DFT results

When rhombohedral Al₃LaS₆ (No. 146) is calculated with r2SCAN (remark: doubtful: the cell and its end members may not have kept one structure), the energy of mixing ΔE_mix (reference states: La₂S₃ and Al₂S₃, both in space group R-3c) is 90.00 meV/atom.